Simulation summary

Fe$_{13}$Ge$_{3}$ (Pm$\bar{3}$m), uniaxial ε_[111] = +3%, ε$_{⊥}$ = 0 by r2SCAN → total magnetic moment per atom 2.00 μB/atom
Fe$_{4}$MnV (F$\bar{4}$3m) by SCAN (remark: doubtful) → total magnetic moment per atom 1.91 μB/atom
Ni$_{2}$IrV$_{2}$Si$_{4}$ (P3m1) by AM05+SOC → total magnetic moment per atom 0.16 μB/atom
Fe$_{3}$HoB$_{2}$ (P6/mmm) by LDA+U (remark: doubtful: the cell isn't fully relaxed) → total magnetic moment per atom 0.93 μB/atom
MnSr$_{3}$N$_{3}$ (P6$_{3}$/m), ↑↓↑↓ spin stacking of (0001) planes by r2SCAN → total magnetic moment per atom 0.00 μB/atom
PdCu$_{2}$Cr (Fm$\bar{3}$m) by PBEsol+SOC (remark: not the ground state) → total magnetic moment per atom 0.99 μB/atom
Co$_{2}$Cu$_{2}$Fe$_{3}$ (C2/m) by LDA → total magnetic moment per atom 1.47 μB/atom
MnSn2O2Cl2 (C2/m), spins parallel by rev-vdW-DF2 → total magnetic moment per atom 0.71 μB/atom
Co$_{2}$Nb (P6$_{3}$/mmc), uniaxial ε_[0001] = -1.5%, ε$_{⊥}$ = 0 by PBEsol → total magnetic moment per atom 0.25 μB/atom
CuFeS$_{3}$ (R$\bar{3}$) by r2SCAN → total magnetic moment per atom 0.00 μB/atom
ReMoTiS$_{6}$ (P3m1) by HSE06 → total magnetic moment per atom 0.02 μB/atom
Co (Fm-3m), -3% uniaxial strain along [001], other dimensions held by r2SCAN → total magnetic moment per atom 1.84 μB/atom [measured: unstrained Co (fcc, Fm-3m): saturation moment per atom 1.7 μB (bulk phase value)]
PdNi2 (P-3m1) by rSCAN → total magnetic moment per atom 0.62 μB/atom
infinite-layer NiLaO$_{2}$, +2.4% [001] uniaxial strain by HISS → total magnetic moment per atom 0.24 μB/atom
Al$_{3}$Cu$_{8}$CoTi$_{4}$ (P4/mmm), under 16 GPa pressure by optB88-vdW → total magnetic moment per atom 0.19 μB/atom
Ga$_{2}$Mn$_{2}$Si (P$\bar{3}$m1), (0001)-plane biaxial strain: -3% by MGGAC → total magnetic moment per atom 0.90 μB/atom